* monoclinic ordered Hf0.5Zr0.5Cl4 (C2): r2SCAN+rVV10 bulk modulus K 18 GPa
* Y3Te2Se (P-3m1): r2SCAN, from the Fermi surface mean intraband plasma frequency 4.43 eV
* monoclinic Rb3ReO5 (P21/c), (010)-oriented surface: r²SCAN surface energy per unit area 0.2 J/m²
* tetragonal BeAlBS4 (I-4), temperature: 300, grain: 20: Boltzmann equation in PET-MAD, on a structure that the potential relaxed and DFT didn't average lattice thermal conductivity at room temperature for a grain size of 20 nm (BTE, machine-learning potential) 6.15 W/(m K)
* trigonal Ta9Os8AuSn3Sb6 (P31m), (10-11)-oriented surface: r²SCAN (remark: may be polar) surface energy per unit area 2.2 J/m²
* triclinic Ba2Sc2SnS6 (P-1), (01-1)-oriented surface: r²SCAN surface energy per unit area 0.4 J/m²
* tetragonal Ag2HgGeTe4 (I-4): r2SCAN+rVV10 with the gap of HSE06, with independent particles film extinction coefficient at 365 nm 1.29, index of refraction of the film at 365 nm 2.87
* trigonal ordered Mg0.5Zn0.5S (P3m1): HSE06 calculated energy band gap 3.3 eV
* monoclinic ordered Sb2Se2.5S0.5 (P21), (101)-oriented surface: r2SCAN+rVV10 surface energy per unit area 0.4 J/m²
* cubic Zr3Ag (Pm-3m), (110)-oriented surface: r2SCAN+rVV10 surface energy per unit area 1.9 J/m²
* rhombohedral Ba3LaTi4O12 (R32): r²SCAN calculated density 6.16 g cm⁻³, E_compound − E_competing phases 5 meV per atom, atomisation energy per atom 6.60 eV/atom, density of states at the Fermi level 0.24 per eV per atom
* orthorhombic YGe3 (Cmcm): r²SCAN total magnetic moment per atom 0.0 μB per atom
* triclinic Cu3Cd6In3Sn2S14 (P1): HSE06 calculated energy band gap 1.6 eV
* Ra4Re6O19 (I23): r2SCAN, Reuss's bound at 300 K r2SCAN Reuss-averaged bulk modulus at room temperature 132.7 GPa
* monoclinic Fe8Co2Ga (C2/m): r²SCAN mean atomic volume 12 Å³/atom
* orthorhombic CuNbMoTe4 (Pbcm): HSE06 E_f -0.4 eV/atom